First-principles data

Q: What does DFT (LDA) give for Pt₂Te₃ (R3̄m, No. 166)?
A: The density of electronic states g(E) within roughly 0.4 eV on either side of the Fermi level is 0.362 states/eV per atom.

Task: estimate the DFT (r2SCAN) result for a neutral Bi vacancy in Hf6SiBi2 (P31m) (27-atom cell).
Answer: density of electronic states g(E) within roughly 0.4 eV on either side of the Fermi level 0.553 states/eV per atom

Task: estimate the DFT (r2SCAN) result for Ca2Mg2CuSe5 (Imm2).
Answer: density of electronic states g(E) within roughly 0.4 eV on either side of the Fermi level 0.382 states/eV per atom

Task: estimate the hybrid DFT (HSE06) result for a substitutional germanium impurity at the carbon site (Ge_C) (next to 3 V and 3 Zr) in Zr₃V₂C₅ (C2/m, No. 12) (1 out of 15).
Answer: density of electronic states g(E) within roughly 0.4 eV on either side of the Fermi level 0.183 states/eV per atom

Q: What does vdW-DF3-opt1 give for a substitutional iridium impurity at the germanium site (Ir_Ge) (10-fold site) in Nb₅Ge₃ (Fmmm, No. 69) (1 out of 12)?
A: The density of electronic states g(E) within roughly 0.4 eV on either side of the Fermi level is 0.493 states/eV per atom.

Q: What does vdW-DF give for neutral antisite iron on the strontium sublattice (Fe_Sr) in LiSr₂Fe₂N₃ (C2/c, No. 15) (calculated in a cell of 32 atoms)?
A: The density of electronic states g(E) within roughly 0.4 eV on either side of the Fermi level is 0.326 states/eV per atom, the spin polarization near the Fermi level is -10.62 %, the total magnetic moment per cell is 2.392 μB and the maximum atom-resolved spin moment is 2.361 μB.

Task: estimate the DFT (PBEsol) result for Ir₂Rh (Immm, No. 71).
Answer: density of electronic states g(E) within roughly 0.4 eV on either side of the Fermi level 1.008 states/eV per atom

Q: What does DFT (PBEsol) give for AlB2-type hafnium diboride?
A: The density of electronic states g(E) within roughly 0.4 eV on either side of the Fermi level is 0.094 states/eV per atom.

Task: estimate the DFT (LDA) result for MgZr₃Ir₂NiAlGa (Pm, No. 6).
Answer: density of electronic states g(E) within roughly 0.4 eV on either side of the Fermi level 0.601 states/eV per atom

Q: What does DFT (r2SCAN) give for WCoNi2 (I4/mmm)?
A: The density of electronic states g(E) within roughly 0.4 eV on either side of the Fermi level is 0.912 states/eV per atom.

Task: estimate the HSE12s result for Ge7Si4C (Cm).
Answer: density of electronic states g(E) within roughly 0.4 eV on either side of the Fermi level 0.041 states/eV per atom

Q: What does PBEsol+SOC give for Fe5Co6Si (Immm)?
A: The density of electronic states g(E) within roughly 0.4 eV on either side of the Fermi level is 0.880 states/eV per atom, the maximum atom-resolved spin moment is 2.710 μB and the highest atom-resolved orbital moment m_L in absolute value is 0.058 μB.

Q: What does hybrid DFT (HSE06) give for a substitutional gallium impurity at the platinum site (Ga_Pt) (next to 8 Cu and 4 Mo) in Mo₃Pt₂Cu₃ (P4̄m2, No. 115) (1 out of 8)?
A: The density of electronic states g(E) within roughly 0.4 eV on either side of the Fermi level is 0.414 states/eV per atom.

Task: estimate the r2SCAN+SOC result for a substitutional lead impurity at the gallium site (Pb_Ga) in Au₃Ag₃Ga (P6₃/m, No. 176) (1 out of 4).
Answer: density of electronic states g(E) within roughly 0.4 eV on either side of the Fermi level 0.283 states/eV per atom

Q: What does MS2 give for TiZrCN (R3m, No. 160)?
A: The density of electronic states g(E) within roughly 0.4 eV on either side of the Fermi level is 0.283 states/eV per atom.

Task: estimate the BEEF-vdW result for La₈GeSe₇ (I4/mmm, No. 139).
Answer: density of electronic states g(E) within roughly 0.4 eV on either side of the Fermi level 0.650 states/eV per atom